DFT results

With ωB97M-V/SMD//B3LYP-D4 with no outer waters, we obtain for the reaction [Si(C6H4O2)2(OH)2]²⁻ + C6H6O2 ⇌ [Si(C6H4O2)3]²⁻ + 2 H2O in aqueous solution (ligand, in any protonation state: catecholate) (remark: not checked against measurements, and ωB97M-V/SMD's mean absolute error on binding constants is 8.1 log units) a common logarithm of the reaction equilibrium constant at 25 °C of 9.1 and a standard Gibbs free energy of reaction at 25 °C of -51.7 kJ mol⁻¹.
Calculations on the aqueous-phase ligand exchange between [Sn(HO2)(OH)3(H2O)2] and H2O2 yielding [Sn(HO2)2(OH)2(H2O)2] + H2O (ligand, in any protonation state: peroxide) with PBE0-D3(BJ)/SMD//B3LYP-D4 with 12 explicit outer waters (remark: not checked against measurements, and ωB97M-V/SMD's mean absolute error on binding constants is 1.8 log units) yield a common logarithm of the reaction equilibrium constant at 25 °C of -1.2.
With LC-ωPBE-D3(BJ)/SMD//B3LYP-D4 with no outer waters, we obtain for the aqueous equilibrium [MoOF4(H2O)] + HF ⇌ [MoOF4(HF)] + H2O (remark: not checked against measurements, and ωB97M-V/SMD's mean absolute error on binding constants is 8.1 log units) a common logarithm of the reaction equilibrium constant at 25 °C of -6.8.
Calculations on the aqueous-phase ligand exchange between [Sb(OH)3] and C5H8O2 yielding [Sb(C5H7O2)(OH)2] + H2O (ligand, in any protonation state: acetylacetonate) with ωB97M-V/SMD//B3LYP-D4 with 12 explicit outer waters (remark: not checked against measurements, and ωB97M-V/SMD's mean absolute error on binding constants is 1.8 log units) yield a common logarithm of the reaction equilibrium constant at 25 °C of -1.8 and a standard Gibbs free energy of reaction at 25 °C of 10.4 kJ mol⁻¹.